DFT results

According to DFT (r2SCAN), a Zn atom (bonded to 4 O; 3.52 Å from the defect) at an O vacancy holding one H (charge -1; as H on metal; the missing O was bonded to 3 In and 1 Zn; nearest metals Zn at 1.7 Å, In at 2.0 Å, In at 2.3 Å, In at 2.3 Å and Zn at 3.0 Å) in amorphous InGaZnO4 (remark: such values missed their lab check; a learned potential made the glass; it may ionize in a larger cell; metals trap two of the electrons, and in HSE06 such forms are almost never as stable as charge +1) has a QCC C_Q for Zn-67 of 48.1 MHz and a ηQ of 0.11.